Calculated properties

HgZnO2 (P3m1, trigonal) by PBEsol -> lowest q = 0 optical phonon frequency ν_opt (minus sign if imaginary) 25.05 1/cm
CdAg2Ge (Fm-3m, cubic) by PW91 -> computed energy gap 0.00 eV
InGaAl2N4 (P-42m, tetragonal), uniaxially strained by +1.6% along [001] by PBEsol -> electron band mass 0.20 mₑ
ScTiO3 (Pm-3m, cubic), under an applied pressure of 4 GPa by SCAN -> N(E) within ~0.2 eV of E_F 0.522 states/eV per atom